## splitting of Ti(CH₃)₂* into Ti(CH₃)* + CH₃* on the mixed nitrogen/titanium-terminated TiN(100) surface
RPBE//rev-vdW-DF2 results
intrinsic activation energy of the surface step, from the adsorbed reactant: 1.23 eV

## CH₃C(CH)O(ads) → CH₃C(C)O(ads) + H(ads) on Si-terminated RhSi(011) (MnP type, axes b < a < c)
rev-vdW-DF2 results
remark: this method missed its lab check
intrinsic activation energy of the surface step, from the adsorbed reactant: 1.40 eV

## the reaction Al(CH3CH(CH2)CH3)Cl2* → Al(CH3CH(CH2)CH3)Cl* + Cl* on Al/Rh-terminated RhAl(110)
r²SCAN+rVV10//rev-vdW-DF2 results
remark: this method puts whole depositions too far uphill
energy change of the surface reaction, each species adsorbed on its own: -0.03 eV

## interstitial hydrogen in amorphous indium gallium zinc oxide (In:Ga:Zn = 2:1:3), mean over 5 sites with 1 In + 1 Ga + 1 Zn around the hydroxyl's O, Fermi level at the conduction band minimum, against ½H2
DFT-HSE06 results
remark: a learned potential made the glass; not checked against measurements
E_f (q = +1): -0.62 eV

## Ru [P63/mmc], (40-43) surface, unreconstructed, terrace ending in a close pair of planes, vicinal to (10-11), second lowest-energy edge termination in PBEsol, whose least coordinated atom is Ru with 6 neighbours
DFT-PBEsol results
remark: not checked against measurements
specific surface energy: 3.60 J m-2

## W self-diffusion along the Σ7 (321)[-111] symmetric tilt grain boundary in bcc W
DFT-r2SCAN results
remark: this method missed its lab check
total activation energy for diffusion along [1̄11]: 3.04 eV
total activation energy for diffusion along [14̄5]: 4.07 eV
minimum activation energy over directions, referenced to bulk diffusion: -2.44 eV

## LaOs4Sb12 [Im-3], r2SCAN structure
LAK results
G/A (ballistic) across (001): 0.188 ×10¹⁵ S/m²
G/A (ballistic) across (110): 0.198 ×10¹⁵ S/m²
G/A (ballistic) across (111): 0.205 ×10¹⁵ S/m²

## HfO₂:Y,Si (P21/c monoclinic), Y on 6.25% and Si on 3.12% of cation sites, compensating vacancies on 1.56% of O sites, zero external stress, random alloy modelled by one Hf₂₉Y₂SiO₆₃ SQS
DFT-r2SCAN results
remark: not checked against measurements
average ion-clamped dielectric constant ε_∞: 4.42

## cubic scandium trialuminide (Al₃Sc) [Pm3̄m], Ga diffusion via vacancies, at an Al lattice site with a paired Al vacancy, rich limits bounded by the pure elements or by spontaneously forming vacancies, no competing compounds included
RPBE on r²SCAN geometries results
remark: the same calculation in r2SCAN missed its lab check; diffusion in real samples may be far faster
activation energy for diffusion including vacancy formation in the aluminum-rich limit: 2.23 eV
activation energy for diffusion including vacancy formation in the scandium-rich limit: 1.65 eV

## gaseous ZnEt(OSiMe3), name: ethyl(trimethylsiloxo)zinc
ωB97M-V without VV10//ωB97X-D3(BJ) results
remark: not checked against measurements
rotationally averaged electronic polarisability in the static limit: 17.1 Å3

## the aqueous equilibrium [CdF(H2O)5]⁺ ⇌ [CdF(OH)(H2O)3] + H2O + H⁺
r²SCAN-D4/SMD//B3LYP-D4 with 12 explicit outer waters results
remark: the same calculation in ωB97M-V/SMD missed its lab check; the method's mean absolute error on like measurements is 2.6 log units
acid ionization constant (pK_a) at 25 °C: 8.9

## bond-breaking step CH₂* → CH* + H* on carbon-precovered iridium (111), 3.9 C nm⁻², in-plane cell area 1.03 nm²
rev-vdW-DF2 results
remark: the search may have missed a lower arrangement of the layer
C-H separation at the saddle point for the dissociating bond: 1.36 angstrom
ν_imag of the transition state (magnitude, slab frozen): 298 cm-1
net QTAIM charge on the adsorbate in the transition state: -0.23 e
ZPE(TS) − ZPE(reactant state): -0.13 eV